crystal & symmetry & case & method & remark & Si-29 contact hyperfine constant [MHz] & b(²⁹Si) (A∥ = a + 2b) [MHz] \\
\hline
diamond cubic elemental silicon & Fd$\bar{3}$m & Si–Ge complex (Si$_\text{i}$–Ge$_\text{Si}$), charge -1, spin 1/2, about Cs symmetry, nucleus: Si with 4 Si at 2.36 to 2.37 Å, 2.94 Å from the atom with the most spin, mean of 2 alike & PBEsol on HSE06 geometries & probably depends on the cell's size; sensitive to the k-mesh; the isotropic part lacks core polarization & -78.7 & -1.55 \\
4H-SiC & P63mc & Si on C's site, 4H polytype, charge +1, spin 1/2, on the quasi-cubic site of C, about C1 symmetry, nucleus: Si with 4 Si at 2.16 to 2.22 Å, part of the defect and with the most spin & PBEsol on HSE06 geometries & the isotropic part lacks core polarization & -15.0 & -33.4 \\